Computed values

## Cu6FeGeS8 in F-43m, at 20 GPa
LDA results
density of states within about 0.4 eV of the Fermi level: 0.494 states/eV per atom

## Hf2Zr3TaN6 in P3m1, -4.5% equibiaxial strain in (0001), other strain components zero
r2SCAN results
density of states within about 0.4 eV of the Fermi level: 0.280 states/eV per atom
energy relative to the unstrained cell: 113.4 meV/atom
mean in-plane stress, positive in tension: -38.06 GPa

## Zr5NbC3N3 in P3m1
r2SCAN results
density of states within about 0.4 eV of the Fermi level: 0.264 states/eV per atom

## W2V2S5Te3 in Cm, +2.4% (100) biaxial strain
r2SCAN+D3(BJ) results
density of states within about 0.4 eV of the Fermi level: 0.397 states/eV per atom
energy relative to the unstrained cell: 13.79 meV/atom
mean in-plane stress, positive in tension: 4.575 GPa